Calculated properties

Q: What does r2SCAN give for a neutral Ge-on-In antisite (site 6 of 6) in ZnIn6GeN8 in Pm (32-atom cell)?
A: The average outward displacement of the defect's nearest neighbors is -0.223 angstrom and the maximum host-atom displacement is 0.242 angstrom.

Task: estimate the r2SCAN result for neutral antisite Yb on the Cd sublattice (YbCd) (6-fold site) in YbCd2 in P6_3/mmc (supercell size: 36 atoms).
Answer: average outward displacement of the defect's nearest neighbors 0.083 angstrom and maximum host-atom displacement 0.086 angstrom

Task: estimate the r2SCAN result for a neutral missing Mg atom (VMg) in Mg2PdGa8 in P4/mmm (supercell size: 33 atoms).
Answer: average outward displacement of the defect's nearest neighbors -0.124 angstrom and maximum host-atom displacement 0.196 angstrom

Task: estimate the r²SCAN+D3(BJ) result for a neutral missing Se atom (VSe) (next to 3 Hf) in Hf3TiS4Se4 in P-3m1 (supercell size: 36 atoms).
Answer: average outward displacement of the defect's nearest neighbors 0.263 angstrom and maximum host-atom displacement 0.284 angstrom

Task: estimate the r2SCAN result for a neutral missing C atom (VC) (next to 3 Hf and 3 Zr) in HfZr2C2N in P3m1 (supercell size: 24 atoms).
Answer: average outward displacement of the defect's nearest neighbors 0.073 angstrom and maximum host-atom displacement 0.083 angstrom

Q: What does PBEsol give for a neutral missing Cu atom (VCu) in CuNiIrS4 in Imma (supercell size: 28 atoms)?
A: The average outward displacement of the defect's nearest neighbors is 0.027 angstrom and the maximum host-atom displacement is 0.081 angstrom.

Q: What does HSE06 give for a neutral O vacancy (site 2 of 4) in Ti3GeO8 in P2 (24-atom cell)?
A: The average outward displacement of the defect's nearest neighbors is -0.071 angstrom and the maximum host-atom displacement is 0.639 angstrom.

Q: What does r2SCAN give for a neutral missing Mo atom (VMo) in W2Mo in Cmmm (supercell size: 24 atoms)?
A: The average outward displacement of the defect's nearest neighbors is -0.026 angstrom and the maximum host-atom displacement is 0.029 angstrom.